DFT results

In-Ga-Zn oxide (amorphous, 1:1:2 metal atomic ratio), In atom (neighbours O at 2.07, 2.11 and 2.17 Å; nearest metal Zn at 2.95 Å; 1.64 Å from the defect) with the most spin in its sphere at an O vacancy (charge +1; the missing O was bonded to 1 In, 1 Ga and 2 Zn; nearest metals In at 1.6 Å, Zn at 2.3 Å, Zn at 2.5 Å, Ga at 2.7 Å and Zn at 3.5 Å) | r²SCAN (remark: a learned potential made the glass; this form is never the stable one in HSE06) | s-like net spin within the atom's PAW radius: 0.162 electrons | p component of the local spin magnetization in the PAW sphere: 0.114 electrons | d-projected spin population within the atomic PAW sphere: -0.007 electrons
In-Ga-Zn oxide (amorphous, 3:2:1 metal atomic ratio), In atom (neighbours O at 2.04, 2.09, 2.20, 2.21 and 2.27 Å; nearest metal Ga at 3.01 Å; 4.7 Å from the defect) at interstitial H (charge 0; as H on metal; nearest metals Zn at 1.7 Å, Ga at 2.5 Å, In at 2.8 Å, Ga at 2.9 Å and In at 2.9 Å) | HSE06 on r2SCAN geometries (remark: a learned potential made the glass; this form is never the stable one in HSE06) | s-like net spin within the atom's PAW radius: 0.001 electrons | p component of the local spin magnetization in the PAW sphere: 0.001 electrons | d-projected spin population within the atomic PAW sphere: 0.001 electrons
amorphous In-Ga-Zn oxide (In:Ga:Zn = 1:3:2), Zn atom (neighbours O at 1.96, 1.96, 1.98 and 2.10 Å; H at 1.79 Å; nearest metal Zn at 2.96 Å; 1.79 Å from the defect) at interstitial H (charge 0; as H on metal; nearest metals Zn at 1.8 Å, Ga at 1.9 Å, Ga at 2.8 Å, Ga at 2.8 Å and Zn at 3.1 Å) | r²SCAN (remark: a learned potential made the glass; this form is never the stable one in HSE06) | s-like net spin within the atom's PAW radius: -0.011 electrons | p component of the local spin magnetization in the PAW sphere: -0.003 electrons | d-projected spin population within the atomic PAW sphere: 0.067 electrons
gallium zinc oxide (amorphous, 1 Ga per 5 Zn), O atom (neighbours Ga at 1.86 Å (which has 3 O), Zn at 2.02 Å (4 O), Zn at 2.07 Å (4 O), Zn at 2.10 Å (4 O); 2.69 Å from the defect) at an O vacancy (charge +1; the missing O was bonded to 2 Ga and 1 Zn; nearest metals Ga at 1.8 Å, Ga at 2.0 Å, Zn at 2.6 Å, Zn at 3.0 Å and Zn at 3.4 Å) | LAK on r2SCAN geometries (remark: a learned potential made the glass; this form is never the stable one in HSE06) | s-like net spin within the atom's PAW radius: 0.004 electrons | p component of the local spin magnetization in the PAW sphere: 0.052 electrons